DFT results

Compound  Symmetry  System  Theory  Result
CN2VW2  P3m1  -  vdW-DF3-opt1  density of states within about 0.4 eV of the Fermi level 0.338 states/eV per atom
Hf3In  P63/mmc  -  LDA  density of states within about 0.4 eV of the Fermi level 0.837 states/eV per atom
Hf3Si  Pm-3n  Ta substitutional on Hf (TaHf), 1-in-24 replacement  MACE-MPA-0 (machine-learned potential)  substitution energy -0.04 eV
GeSe11Ta6  P3  far configuration  HSE06+D3(BJ)  density of states within about 0.4 eV of the Fermi level 0.516 states/eV per atom